Calculated properties

- CuGaI4 in P2/m, at 6 GPa: r2SCAN+D3(BJ) unit cell dimension a 6.187 Å, unit-cell edge length b 3.853 Å, unit cell dimension c 6.647 Å, crystallographic density Dx 6.717 g/cc, average nearest-neighbor distance ⟨dNN⟩ 2.725 Å, minimum first-shell distance around Cu 2.730 Å
- GeTaCSn in P3m1, No. 156: PBEsol average volume per atom 18.0 Å^3/atom